First-principles data

At the rev-vdW-DF2 level, ZnGeO2 in P4mm (constrained to the PtGeO2 lattice) shows an electron effective mass of 0.55 m_0.
At the revPBE level, fluorite-type ScH2 in Fm-3m shows an electronic density of states near the Fermi level (within about 0.2 eV) of 0.234 states/eV per atom and an avg. Fermi velocity v_F of 5.613 10⁵ m/s.
At the DFT (PBE) level, Al11W2Ti3 in P4mm (uniaxial strain ε = -1.6% along [110]) shows an electronic density of states near the Fermi level (within about 0.4 eV) of 0.389 states/eV per atom.
According to DFT (PBE), NiFeVSi in I-4m2 (pressurized to 12 GPa) has an electronic density of states near the Fermi level (within about 0.4 eV) of 0.996 states/eV per atom and a largest on-site spin moment of 0.973 μ_B.
According to hybrid DFT (HSE06), Cu3AgBr4 in P-43m has a calculated electronic band gap of 2.09 eV.
According to r²SCAN+rVV10, ordered W0.25Mo0.75Se2 in Pmm2 (biaxial ε_∥ = -1.5%, (010) plane) has a maximum distance from W to its first-shell neighbors of 2.525 Å.
According to DFT (LDA), PbHfBa2O6 in P4/mmm (remark: doubtful: it includes the strain energy of another functional's geometry) has a formation energy per atom of -2.87 eV per atom.
According to PET-MAD-S 1.6 (machine-learned potential), Sc3GaN4 in Pmmm has a bulk modulus B_0 of 207 GPa.
At the DFT (PBE) level, ZrSi4GeN8 in I-4 (remark: doubtful) shows a hole effective mass (harmonic mean over directions) of 2.248 m_0.
At the PET-OMat-S (machine-learned potential) level, In in I4_1/amd shows a lowest optical phonon frequency at Γ (imaginary shown as negative) of -29.95 cm-1.
At the DFT (PBEsol) level, hexagonal NbB2 (uniaxial strain ε = +1% along [0001]) shows an atomic volume of 9.1 Å³ per atom.
According to DFT (LDA), PtS2 in P-3m1 has a c44 of 68.94 GPa.